Calculated properties

## Bi2Sc2Sb2Te9, neutral vacancy on the Te sublattice (site 3 of 9) in a sheet, 30-atom cell, from the pure elements
MS1 results
remark: doubtful: it includes the strain energy of another functional's geometry
formation energy: 1.97 eV

## CdBe2Se3 (space group No. 43)
PBEsol+D3 results
calculated smallest direct gap: 2.246 eV